formula & functional & volume per atom [A^3/atom] \\
\hline
CdCl2-type MnCl$_2$ & PET-OMATPES (a learned potential that was trained on r2SCAN), at its own relaxed structure and not DFT's & 24.0 \\